DFT results

Formula, Symmetry, Functional, Result, experiment
MnCrBr6 (manganese chromium bromide), "C2/m, no. 12", r²SCAN+U+rVV10, E_form -0.89 eV/atom, -
C10H20MnO12, "P-1, no. 2", r²SCAN+U+rVV10, net spin moment 0.12 μB per atom, -
intermetallic ScMg3Co8, "P3m1, no. 156", DFT-r2SCAN, bulk modulus K 129 GPa, -
SrLaAsSe, R3m, r²SCAN+rVV10, cell volume per atom 30.2 Å3/atom, -
CsLi2LaI6 (cesium lithium lanthanum iodide), "R-3, no. 148", r²SCAN+rVV10, mean energy of the filled iodine 5p states measured from the valence band edge -1.05 eV, -
V5Fe6Al, Immm, DFT-r2SCAN, dNN(V–Fe) 2.50 angstrom; dNN(Fe–Al) 2.57 angstrom, -
RuO2, Pa-3, DFT-r2SCAN, plasma frequency ωp 2.60 eV; RMS Fermi velocity 2.41 ×10⁵ m/s; ρ0 × λ 19.0 ×10⁻¹⁶ Ω m², "RuO2 (P42/mnm): plasma energy 5.22 eV (Drude term of Drude-Lorentz fit, bulk)"
intermetallic SrY2Ru, "P4/mmm, no. 123", DFT-r2SCAN, E_form -0.16 eV/atom, -
CaUNbO6 (calcium uranium niobium oxide), "P-31c, no. 163", r²SCAN+U, E_form -3.32 eV/atom, -
intermetallic Ti2NbAl5, "I4/mmm, no. 139", DFT-r2SCAN, plasma frequency ωp 3.61 eV; RMS Fermi velocity 3.50 ×10⁵ m/s; ρ0 × λ 14.1 ×10⁻¹⁶ Ω m²; minimum plasma energy ħω_p 3.19 eV; maximum plasma energy ħω_p 3.80 eV; figure of merit ρλ along the optimal transport axis 12.6 ×10⁻¹⁶ Ω m², -
Ba3Bi4O12 (barium bismuth oxide), "Im-3m, no. 229", DFT-r2SCAN, λ_dip (reflectance) 700 nm; minimum reflectance of the dip 4 %, -
SrAu2Ga, R-3m, DFT-r2SCAN, ρ × λ (worst axis) 49.0 ×10⁻¹⁶ Ω m², -